crystal; symmetry; case; functional; result
Cd2Hg2SSe3 (11-20) surface; P3m1; 10.7 Å thick film; r2SCAN meta-GGA; electron affinity 4.56 eV
BaCoO3; Cmcm; (010) surface, 9.6 Å film; r²SCAN+rVV10; surface energy 0.83 J/m²